First-principles data

Crystal; System; Method; Remark; Result
missing Si atom close to the SiO2/Si(110) heterointerface; depth 1.0 Å in Si (interface 1), 1 O + 3 Si coordination; HSE06; "one site in one model; one charge is only metastable; includes a wider rearrangement of the stack; this method missed its lab check"; "vertical charge transition level above the Si VBM (charge -2 → -1) 1.28 eV; E(q = -1, geometry of q = -2) − E(q = -1, relaxed geometry) 0.25 eV; offset ΔQ of the potential energy minima in the configuration coordinate diagram, -1/-2 2.7 amu^½ Å"
unsaturated bond on Si coordinated by two Si atoms and one O atom close to where the HfO2/SiO2 film meets the Si(001) surface (model 2); 0.6 Å into the silicon from its upper (001) interface with SiO2 (interface 1); HSE06; "one site in one model; this method failed its lab check"; "vertical charge transition level above the Si VBM (charge 0 → -1) 1.52 eV; E(q = -1, geometry of q = 0) − E(q = -1, relaxed geometry) 0.43 eV; vertical charge transition level above the Si VBM (charge -1 → 0) 0.53 eV; E(q = 0, geometry of q = -1) − E(q = 0, relaxed geometry) 0.56 eV; offset ΔQ of the potential energy minima in the configuration coordinate diagram, 0/-1 4.8 amu^½ Å"